First-principles data

DFT (PBEsol) predicts that O3-NaVO2 (-1.5% equibiaxial strain in (001)) (remark: not the ground state) has a lowest ω_opt(Γ) (< 0 if imaginary) of 194.0 cm^-1.

PBE+D3(BJ) gives HfSe2 (space group P-3m1) (on the lattice of HfS2) a lowest ω_opt(Γ) (< 0 if imaginary) of 114.8 cm^-1.

DFT (PBE) predicts that rhombohedral BaTiO3 (-2.4% equibiaxial strain in (0001)) has a lowest ω_opt(Γ) (< 0 if imaginary) of 154.2 cm^-1.

PET-OMAD-S (machine-learned potential) gives YAl2N3 (space group Immm) (on the lattice of YSc2N3) a lowest ω_opt(Γ) (< 0 if imaginary) of -306.2 cm^-1.

PET-OMAD-S+D3(BJ) (machine-learned potential) predicts that Bi2Te2S (space group R-3m) has a lowest ω_opt(Γ) (< 0 if imaginary) of 43.05 cm^-1.

DFT (PBE) gives CaF2 (space group Fm-3m) (-1% biaxial strain in the (001) plane) a lowest ω_opt(Γ) (< 0 if imaginary) of 239.0 cm^-1.

DFT (PBE) gives TlScTe2 (space group R-3m) a lowest ω_opt(Γ) (< 0 if imaginary) of 40.73 cm^-1.

MACE-MPA-0 (machine-learned potential) predicts that YBiO2Te (space group I4mm) has a lowest ω_opt(Γ) (< 0 if imaginary) of 55.00 cm^-1.

rigid-ion Morse (force field) gives CoNiTi2O6 (space group R3) a lowest ω_opt(Γ) (< 0 if imaginary) of 153.2 cm^-1.

PBE+D3(BJ) gives hexagonal ZnIn2S4 (space group P63mc) (under uniaxial strain of -3% in the [1-100] direction) a lowest ω_opt(Γ) (< 0 if imaginary) of 14.19 cm^-1.

MACE-MPA-0 (machine-learned potential) gives ordered In0.5Al1.5Se3 (space group Cm) a lowest ω_opt(Γ) (< 0 if imaginary) of 44.94 cm^-1.

rVV10 gives graphite (C) (space group P63/mmc) ([1-100]–[11-20] shear strain: +3.38%) a lowest ω_opt(Γ) (< 0 if imaginary) of 38.33 cm^-1.